Computed values

Calculations on MgHg4S2Se3 [R3m] (-2.25% biaxial strain in the (0001) plane, other dimensions held) with BEEF-vdW yield an E(ε) − E(0) of 9.336 meV per atom and an average in-plane stress (σxx + σyy)/2 (tensile > 0) of -2.342 GPa.

Calculations on Cd1 Co1 La2 Mg1 [No. 123] with DFT-PBEsol yield a mean density of states in a window of roughly ±0.2 eV centred on EF of 0.857 states/eV per atom.

Calculations on Al1 Fe4 Hf3 [No. 166] with vdW-DF2 yield a ΔHf of -0.40 eV/atom.

Calculations on Mo1 S6 Sn1 Zr1 [No. 156] with rev-vdW-DF2 yield a mean density of states in a window of roughly ±0.2 eV centred on EF of 0.233 states/eV per atom.

With DFT (LDA), we obtain for C3Te2 [Cmce] a theoretical minimum vertical band gap of 0.535 eV.

Calculations on Cr3 Nb7 [No. 12] with HISS yield a theoretical band gap of 0.00 eV.

Calculations on Cu3 Ni3 V2 [No. 47] with PBEsol+DMFT yield a max. long-lived d moment (PM state) of 2.088 Bohr magnetons and a max. d-shell μ_inst of 2.654 Bohr magnetons.

Calculations on Ba2MnTaO6 [Fm-3m] (on the lattice of Ba2YbTaO6) with PBEsol+DMFT yield a max. long-lived d moment (PM state) of 3.973 Bohr magnetons and a max. d-shell μ_inst of 4.044 Bohr magnetons.